InBNAs (#160), at 2 GPa by r2SCAN -> lattice constant a 3.133 angstrom, length of lattice vector c 41.87 angstrom, D_calc 6.006 g cm⁻³, average nearest-neighbor distance ⟨d_NN⟩ 1.996 angstrom, mean radius of the first coordination shell around the indium site 2.106 angstrom